| crystal | system | functional | remark | result |
|---|---|---|---|---|
| reaction Ru(tmm)(CO)3* → Ru(CO)3* + tmm* on Ru(0001) precovered with 10.1 O per nm² | 1.59 nm² cell, tmm: trimethylenemethane | harmonic transition-state theory on optB88-vdW//rev-vdW-DF2 | the same calculation in rev-vdW-DF2 missed its lab check on clean surfaces' barriers; the barrier may be far too high, as the path may not begin at the reactant's lowest pose; DFT didn't follow the whole path; may be too fast, as any rise to the separated fragments isn't counted | log10 of the forward rate constant in s⁻¹ (200 °C) -3.6; log10 of the forward rate constant in s⁻¹ (300 °C) -0.6; log10 of the forward rate constant in s⁻¹ (400 °C) 1.5; log10 of the reaction probability per collision from the gas (300 °C, if the layer doesn't block it) -7.5 |
| transfer of one hydrogen atom from adsorbed Mo(NH)Br₃ to the Mo/N-terminated β-Mo₂N(001) surface to leave adsorbed MoNBr₃ | - | harmonic transition-state theory on optB88-vdW//rev-vdW-DF2 | the same calculation in rev-vdW-DF2 missed its lab check on barriers; the program warned about an electronic state | log10 of the forward rate constant in s⁻¹ (200 °C) 3.6; log10 of the forward rate constant in s⁻¹ (300 °C) 5.2; log10 of the forward rate constant in s⁻¹ (400 °C) 6.4 |
| the reaction N2H4* → 2 NH2* on Mo(110) precovered with 1.1 PhEt per nm² | 1.75 nm² cell, PhEt: ethylbenzene | harmonic transition-state theory on optB88-vdW//rev-vdW-DF2 | the same calculation in rev-vdW-DF2 missed its lab check on clean surfaces' barriers | log10 of the forward rate constant in s⁻¹ (200 °C) 11.5; log10 of the forward rate constant in s⁻¹ (300 °C) 11.8; log10 of the forward rate constant in s⁻¹ (400 °C) 12.1; log10 of the backward rate constant in s⁻¹ (300 °C, per site at unit coverages) -13.3 |
| splitting of CH₂NCH₂* into CH₂N* + CH₂* on the mixed hafnium/nitrogen-terminated HfN(100) surface | - | harmonic transition-state theory on optB88-vdW//rev-vdW-DF2 | the same calculation in rev-vdW-DF2 missed its lab check on barriers; the program warned about an electronic state | log10 of the forward rate constant in s⁻¹ (200 °C) 3.6; log10 of the forward rate constant in s⁻¹ (300 °C) 5.3; log10 of the forward rate constant in s⁻¹ (400 °C) 6.4; log10 of the backward rate constant in s⁻¹ (300 °C, per site at unit coverages) 5.0 |